Compound; Symmetry; System; Theory; Remark; Result
HfRuSi; Pnma; -; vdW-DF-cx; -; mean density of states in a window of roughly ±0.4 eV centred on EF 0.450 states/eV per atom
ScMnCo2C; P2/m; substitutional rhodium on the cobalt site, site fraction 1/12; PBEsol; -; substitutional energy -0.17 eV
Ca2AgIn; Fm-3m; Au substituting for Ag, 1 in 8; PBEsol; -; substitutional energy -0.81 eV
CaRhSi; P4/nmm; (100) surface, 14.3 Å film; r2SCAN+SOC; -; surface energy per unit area 1.21 J m⁻²
(11-20)-oriented CsClF6 surface; R-3m; film thickness 11.4 Å; r2SCAN; -; calculated energy band gap 3.23 eV
(100)-oriented SrScHfPt2 surface; I-4m2; film thickness 4.5 Å; HSE06; -; calculated energy band gap 0.00 eV
Cu2ZnSiS2Te2; Fmm2; Bi substituting for Te, 1 in 8; HSE06; -; "calculated maximum gap around the Fermi energy 0.355 eV; calculated HOMO-LUMO energy gap ΔEHL 0.000 eV"
Li2SrSnSe4; I-42m; -; r2SCAN; -; "a-axis lattice constant 7.041 Å; cell length c 8.297 Å"
Ti5Rh4Pd; P4/mmm; Sc substituting for Ti (site 1 of 3), 1 in 20; optPBE-vdW; -; mean density of states in a window of roughly ±0.4 eV centred on EF 1.179 states/eV per atom
WRu3CoSi5; P4mm; (110) surface, 6.2 Å film; SG4; doubtful: it includes the strain energy of another functional's geometry; surface energy per unit area 1.85 J m⁻²
Tl2HgSiTe4; I-42m; neutral mercury monovacancy, 32-atom supercell; r2SCAN; doubtful: the moment doesn't fit the electron count, so bands are partly filled on this k-mesh; "calculated maximum gap around the Fermi energy 0.876 eV; calculated HOMO-LUMO energy gap ΔEHL 0.000 eV"
BaCu2Al; -; (10-10) surface slab, ~7 Å thick, indexed on the ordered crystal's axes, outermost Cu replaced by Co; HSE06; doubtful; mean density of states in a window of roughly ±0.2 eV centred on EF 0.546 states/eV per atom